Calculated properties

We ran PBEsol+U on Na6S2Se [No. 139] and found that its mean electron mass is 0.26 m_e.

When Ca2Al7GaO14 [No. 1] is calculated with LDA, the mean electron mass is 0.42 m_e.

When B1 LiCl is calculated with WC, the mean electron mass is 0.46 m_e.

We ran rVV10 on Mo3TeS2Se3 [No. 8] (remark: doubtful) and found that its mean electron mass is 0.64 m_e.